Computed values

| crystal | system | method | remark | transition-state energy relative to the gas-phase reactant [eV] |
|---|---|---|---|---|
| loss of one H atom from adsorbed BH₃ to the Ru(0001) surface, leaving BH₂* and H*, at a chlorine precoverage of 5.9 atoms per nm² | surface cell area 1.02 nm² | optB88-vdW//rev-vdW-DF2 | the same calculation in rev-vdW-DF2 missed its lab check on clean surfaces' barriers; any barrier to entering the layer is left out | -1.83 |
| reaction N2H4* → 2 NH2* on Mo(110) precovered with 1.1 PhEt per nm² | 1.75 nm² cell, PhEt: ethylbenzene | RPBE//rev-vdW-DF2 | any barrier to entering the layer is left out | -0.39 |
| dissociation of adsorbed SiH₃OC(CH₃)(CHC(CH₃)(O)) into acac* and SiH₃* on Cu(111) | acac: acetylacetonate | r2SCAN+rVV10//rev-vdW-DF2 | the same calculation in rev-vdW-DF2 missed its lab check; it probably has a faster way to split | -0.76 |
| elementary step Zn(C₂H₅)(hfac)* → hfac* + Zn(C₂H₅)* over Rh(111) | hfac: hexafluoroacetylacetonate | RPBE//rev-vdW-DF2 | - | 0.14 |